[DFT-PBE] Hg₃PSb [Pmm2]: volume = 28.4 Å³/atom